Al3AsSb2 (Imm2, #44), +2.4% biaxial (001) strain at constant perpendicular cell length by LDA → strain energy 12.21 meV/atom, average in-plane stress (tensile positive) 2.983 GPa
M'-type YTaO4 by SevenNet-l3i5 (machine-learned potential) → energy difference ΔE with respect to the P-4m2 phase -247.2 meV/atom
Ti2Al3C4 (P63/mmc, #194) by PET-MAD-S 1.6 (machine-learned potential) (remark: without LO-TO splitting) → ω_max(Γ) 902 cm^-1
ZnIn2Se4 (Aem2) by PBEsol → formation energy per atom -0.56 eV atom⁻¹
HfTaSe4 (P2/m) by PBE+D3(BJ) → lowest optical phonon frequency at Γ (imaginary shown as negative) 77.38 cm^-1
Ti3NbC4 (P-43m, #215), -1% [110] uniaxial strain by LDA → V/N 12.8 Å^3/atom
B5N4P (R3m, #160), (0001)-plane biaxial strain: -3% by PET-MAD-S 1.6 (machine-learned potential) → strain energy 27.12 meV/atom, average in-plane stress (tensile positive) -21.91 GPa
PbGe3O8 (Cmmm, #65) by optB88-vdW → V/N 10.6 Å^3/atom